First-principles data

Within HISS, an oxygen vacancy in ferroelectric orthorhombic HfO2 (on the O site with 4 Hf neighbours at a mean 2.18 Å, net spin 1 μB at charge +1 and 0 μB at charge 0, in a metastable form at charge +1) (remark: such barriers missed their lab check, and real ones can be far lower) is found to have a classical activation energy for electron capture at charge +1, from the CC diagram of 0.49 eV and a Marcus barrier height for electron trapping at the defect with charge +1 of 0.42 eV.